First-principles data

r2SCAN on r2SCAN+rVV10 geometries gives intact adsorbed BuOH on silanol-terminated SiO2 (α-cristobalite, (101) face) with 4.9 single ≡Si–OH sites per nm² (coverage 0.61 × 10¹⁴ cm⁻²) an adsorbate-induced vacuum level shift relative to the adsorbate-free surface of -0.36 eV.